Simulation summary

According to OFR2, gold replacing iridium (14-fold site) in rhombohedral Ir4Zr3 (space group R-3, rhombohedral) (1 in every 16 substituted) (remark: doubtful: it includes the strain energy of another functional's geometry) has an energy of substitution of 0.0 eV.
At the r²SCAN0 level, a neutral missing nickel atom in double perovskite NiMnSc2O6 (supercell of 40 atoms) (remark: not the ground state) shows a theoretical highest occupied to lowest unoccupied eigenvalue gap of 1.688 eV, a net spin magnetisation per cell of 16 μB and a maximum atom-resolved spin moment of 2.911 μB.
At the r2SCAN level, germanium replacing molybdenum in cubic MoBaO3 (with 14.3% germanium) shows an electronic DOS in a window of about ±0.4 eV centered on the Fermi energy of 0.334 states/eV per atom.
At the PBEsol level, Al substituting for Sn in SrLa2SnO6 (space group P21/c) (1 in 4) shows a theoretical largest Eg near the Fermi energy of 2.060 eV and a theoretical highest occupied to lowest unoccupied eigenvalue gap of 0.000 eV.
At the PBEsol level, the (010) face of orthorhombic MgBaF4 (space group Cmc21, orthorhombic) (7.3 Å thick) shows an ionization potential (IP) of 8.3 eV.
According to WC, triclinic Y5LaSbAs5 (space group P1, triclinic) (remark: doubtful: it includes the strain energy of another functional's geometry) has a ΔHf of -1.5 eV atom⁻¹.
According to AM05, the (100) face of tetragonal CuHfSiAs (space group P4/nmm, tetragonal) (5.4 Å thick) (remark: doubtful: it includes the strain energy of another functional's geometry) has a surface energy γ of 2.1 J m⁻².
At the MACE-MPA-0 (machine-learned potential) level, lead replacing bismuth in monoclinic AlBi2ScO6 (space group P21/c, monoclinic) (1 in every 8 substituted) shows an energy of substitution of 0.4 eV.
At the r2SCAN level, triclinic ordered Sn0.125Ge0.25Si0.625 (space group P1, triclinic) shows an a-axis lattice constant of 10.54 Å, a b-axis lattice constant of 10.55 Å and a c-axis length of 11.27 Å.
According to r2SCAN, the (11-20) face of rhombohedral CuAcF6 (space group R-3m, rhombohedral) (3.6 Å thick) has a magnetic moment of 0.2 Bohr magnetons per atom.
According to PBEsol, a neutral missing magnesium atom (site 3 of 3) in monoclinic SnMg3SrN4 (space group Cm, monoclinic) (27-atom supercell, referenced to the pure elements) has an E_f of 5.8 eV.
At the r2SCAN level, TaNi2Al3 (space group P4/mmm) shows a cell volume per atom of 13 Å^3/atom.